Computed values

Calculations on Ra3AmTa2O9 in #164 with r2SCAN yield a total magnetic moment per atom of 0.47 μB per atom.